When Li/Ti co-doped zinc-blende AlN (2.08% Li and 4.17% Ti, as fractions of cation sites) (stress-free, Al45Ti2LiN48 SQS supercell, one configuration) is calculated with HSE06 on r2SCAN+rVV10 geometries (remark: not checked against measurements), the highest filled level relative to the wurtzite phase's (aligned at the anions) is 0.07 eV and the lowest empty level relative to the wurtzite phase's (aligned at the anions) is -0.92 eV.
We ran HSE06 on r2SCAN+rVV10 geometries on zincblende BeO with 25% Mg cation substitution (stress-free, Be36Mg12O48 SQS supercell, one configuration) (remark: not checked against measurements) and found that its highest filled level relative to the wurtzite phase's (aligned at the anions) is -0.10 eV and its lowest empty level relative to the wurtzite phase's (aligned at the anions) is -0.22 eV.
We ran HSE06 on r2SCAN+rVV10 geometries on zinc blende Zn0.67Mg0.33O doped with In on 8.33% of cation sites, charge-compensated by cation vacancies on 4.17% of cation sites (stress-free, Zn26Mg16In4O48 SQS supercell, one configuration) (remark: not checked against measurements) and found that its highest filled level relative to the wurtzite phase's (aligned at the anions) is 0.19 eV and its lowest empty level relative to the wurtzite phase's (aligned at the anions) is -0.20 eV.
When sphalerite-type Al0.67Sc0.33N with 2.08% Zn occupancy of the cation sites and 2.08% O occupancy of the anion sites (stress-free, Al31Sc16ZnN47O SQS supercell, one configuration) is calculated with HSE06 on r2SCAN+rVV10 geometries (remark: not checked against measurements), the highest filled level relative to the wurtzite phase's (aligned at the anions) is -0.16 eV and the lowest empty level relative to the wurtzite phase's (aligned at the anions) is -0.74 eV.